{"compound": "Cu2O", "space_group": "Pn-3m", "system": "Mg_Cu, charge +1, atom: Cu with 2 O at 1.86 Å and 1 Cu at 2.32 Å, 5.1 Å from the defect", "method": "PBEsol ΔSCF on r2SCAN geometries", "remark": "such values missed their lab check, which had only other elements", "core-level Cu 2p binding-energy shift (relative to the perfect crystal) [eV]": 0.64}